Simulation summary

At the WC level, Te [#221] (+2% (001) biaxial strain, out-of-plane dimension fixed) shows a density of electronic states g(E) within roughly 0.2 eV on either side of the Fermi level of 0.571 states/eV per atom and a ⟨v_F⟩ of 15.37 10⁵ m/s.
At the AM05 level, Co3Si2 [#187] (in the unit cell of Ru3Si2) shows a density of electronic states g(E) within roughly 0.2 eV on either side of the Fermi level of 1.392 states/eV per atom, a spin polarization P close to the Fermi level of -55.21 % and a maximum site-projected spin moment of 1.074 μB.
At the PBE level, Co5CuSn2 [#25] shows a density of electronic states g(E) within roughly 0.2 eV on either side of the Fermi level of 1.442 states/eV per atom, a spin polarization P close to the Fermi level of -64.77 % and a maximum site-projected spin moment of 1.142 μB.
At the PBEsol level, RuO2 [P42/mnm] (-1.2% biaxial strain in the (001) plane) shows a density of electronic states g(E) within roughly 0.2 eV on either side of the Fermi level of 0.533 states/eV per atom, an energy relative to the unstrained structure of 4.106 meV/atom and a mean in-plane stress (negative in compression) of -5.315 GPa.
According to PBE, delta′-NbN (uniaxially strained by +2% along [0001], zero transverse strain) has a density of electronic states g(E) within roughly 0.2 eV on either side of the Fermi level of 0.202 states/eV per atom, a ⟨v_F⟩ of 4.121 10⁵ m/s, an energy relative to the unstrained structure of 7.750 meV/atom and a uniaxial stress (tension positive) of 11.77 GPa.
At the PW91 level, YNi2Si2 [#139] (under an applied pressure of 2 GPa) shows a density of electronic states g(E) within roughly 0.2 eV on either side of the Fermi level of 0.619 states/eV per atom.
At the r²SCAN+rVV10 level, SnMoS3Se [#156] shows a density of electronic states g(E) within roughly 0.2 eV on either side of the Fermi level of 0.261 states/eV per atom.
According to PBEsol, FePdNiPt [P4/mmm] (+2.4% biaxial strain in the (001) plane, other dimensions held) has a density of electronic states g(E) within roughly 0.2 eV on either side of the Fermi level of 0.944 states/eV per atom, a spin polarization P close to the Fermi level of -57.72 %, a maximum site-projected spin moment of 3.145 μB and a mean in-plane stress (negative in compression) of 10.51 GPa.